{"formula": "InClF2", "sg": "P-1", "case": "(100) surface", "xc": "HSE06, as a correction to r2SCAN+rVV10", "ionization energy I from DFT-HSE06 [eV]": 9.42, "electron affinity (EA) from the HSE06 hybrid functional [eV]": 4.34}
{"formula": "(110) NiVTcO7 surface", "sg": "P213", "xc": "HSE06, as a correction to r2SCAN+U+rVV10", "ionization energy I from DFT-HSE06 [eV]": 8.36, "depth of the HSE06 conduction band edge below the vacuum level at the most stable surface [eV]": 5.56}
{"formula": "(001) AlVO4 surface", "sg": "C2/m", "xc": "HSE06, as a correction to r2SCAN+rVV10", "ionization energy I from DFT-HSE06 [eV]": 8.29, "depth of the HSE06 conduction band edge below the vacuum level at the most stable surface [eV]": 4.45}
{"formula": "(001) CuNb2F14 surface", "sg": "C2", "xc": "HSE06, as a correction to r2SCAN+rVV10", "ionization energy I from DFT-HSE06 [eV]": 11.56, "depth of the HSE06 conduction band edge below the vacuum level at the most stable surface [eV]": 9.07}
{"formula": "MgAl2O4", "sg": "Cmcm", "case": "(130) surface, against: GaN", "xc": "HSE06, as a correction to r2SCAN", "ionization energy I from DFT-HSE06 [eV]": 6.61, "electron affinity (EA) from the HSE06 hybrid functional [eV]": -0.57}
{"formula": "(001) tetragonal CdP2 surface", "xc": "HSE06, as a correction to r2SCAN+rVV10", "ionization energy I from DFT-HSE06 [eV]": 5.00, "electron affinity (EA) from the HSE06 hybrid functional [eV]": 2.86}
{"formula": "(111) Tl2TeCl6 surface", "sg": "Fm-3m", "xc": "HSE06, with the vacuum from r2SCAN+rVV10", "ionization energy I from DFT-HSE06 [eV]": 6.90, "depth of the HSE06 conduction band edge below the vacuum level at the most stable surface [eV]": 3.80}
{"formula": "PrBr2Cl", "sg": "P21/m", "case": "(001) surface", "xc": "HSE06, as a correction to r2SCAN+rVV10", "remark": "4f levels left out", "ionization energy I from DFT-HSE06 [eV]": 8.06, "depth of the HSE06 conduction band edge below the vacuum level at the most stable surface [eV]": 3.39}
{"formula": "(21-31) Ac6WO12 surface", "sg": "R-3", "case": "against: Si", "xc": "HSE06, as a correction to r2SCAN+rVV10", "remark": "about 0.3 eV less on a face of like energy", "ionization energy I from DFT-HSE06 [eV]": 6.09, "electron affinity (EA) from the HSE06 hybrid functional [eV]": 1.66}
{"formula": "(102) CaSnF6 surface", "sg": "P42/mcm", "xc": "HSE06, as a correction to r2SCAN+rVV10", "remark": "about 0.3 eV more on a face of like energy", "ionization energy I from DFT-HSE06 [eV]": 11.38, "electron affinity (EA) from the HSE06 hybrid functional [eV]": 3.87}
{"formula": "(0001) Cs2O surface", "sg": "P63/mmc", "xc": "HSE06, as a correction to r2SCAN+rVV10", "remark": "the crystal distorts in a learned potential", "ionization energy I from DFT-HSE06 [eV]": 1.90, "depth of the HSE06 conduction band edge below the vacuum level at the most stable surface [eV]": -0.43, "experimental value": "Cs2O (R-3m): electron affinity = 0.6 eV (approximate)"}
{"formula": "(010) Ag2Nb3O7F3 surface", "sg": "Cc", "xc": "HSE06, as a correction to r2SCAN+rVV10", "ionization energy I from DFT-HSE06 [eV]": 8.58}
{"formula": "(100) BiScO4 surface", "sg": "I41md", "xc": "HSE06, as a correction to r2SCAN+rVV10", "ionization energy I from DFT-HSE06 [eV]": 8.61, "depth of the HSE06 conduction band edge below the vacuum level at the most stable surface [eV]": 7.22}
{"formula": "(10-10) wurtzite BeSe surface", "case": "against: CdTe", "xc": "HSE06, as a correction to r2SCAN+rVV10", "ionization energy I from DFT-HSE06 [eV]": 6.38, "electron affinity (EA) from the HSE06 hybrid functional [eV]": 2.26}
{"formula": "(0001) CaMo2F14 surface", "sg": "R-3", "xc": "HSE06, as a correction to r2SCAN+U+rVV10", "ionization energy I from DFT-HSE06 [eV]": 11.73, "depth of the HSE06 conduction band edge below the vacuum level at the most stable surface [eV]": 6.31}
{"formula": "Zn3(BO3)2", "sg": "Pnnm", "case": "(011) surface", "xc": "HSE06, as a correction to r2SCAN+rVV10", "ionization energy I from DFT-HSE06 [eV]": 7.13, "electron affinity (EA) from the HSE06 hybrid functional [eV]": 2.33}